Computed values

With r²SCAN+rVV10, we obtain for KRu2Sb2 (I4/mmm) a density of 6.90 g/cm³, an energy above competing phases of 132 meV/atom, a cohesive energy of 4.16 eV/atom and a states at Fermi level of 0.48 per eV per atom.
With DFT-r2SCAN, we obtain for AgTaWO6 (Ima2) a density of 6.79 g/cm³, an energy above competing phases of 39 meV/atom and a cohesive energy of 6.22 eV/atom.